First-principles data

an adlayer of hfac on Al/Cu-terminated θ-CuAl2(101), 1.88 nm² cell, hfac: hexafluoroacetylacetonate; rev-vdW-DF2 (remark: not checked against measurements); integral formation energy per adsorbate at 1.1 nm⁻² coverage, vs. H$_{2}$O(g), CH$_{4}$(g), HF(g) and H$_{2}$(g): 7.57 eV; integral formation energy per adsorbate at 1.6 nm⁻² coverage, vs. H$_{2}$O(g), CH$_{4}$(g), HF(g) and H$_{2}$(g): 7.67 eV
layer of F adatoms on the (110) surface of RuAl with mixed Al-Ru termination, 1.01 nm² surface supercell; r2SCAN+rVV10//rev-vdW-DF2 (remark: not checked against measurements; at best metastable in rev-vdW-DF2; the slab's lower magnetic state isn't used); adsorbate formation energy averaged over the layer, 11.8 nm⁻², with the chemical potential set by F$_{2}$(g): -3.76 eV
Cl adlayer on the Rh(100) surface, 1.16 nm² surface supercell; optB88-vdW//rev-vdW-DF2 (remark: at best metastable in rev-vdW-DF2; lies above a mixture of thinner and denser layers in rev-vdW-DF2); adsorbate formation energy averaged over the layer, 12.0 nm⁻², with the chemical potential set by Cl$_{2}$(g): -1.29 eV
layer of C atoms on the Al/Cu-terminated (001) facet of η2-CuAl (lattice axes ordered b < c < a), 1.23 nm² surface supercell; rev-vdW-DF2 (remark: not checked against measurements); mean formation energy per adsorbate at 0.8 per nm², against CH$_{4}$(g) and H$_{2}$(g): 2.40 eV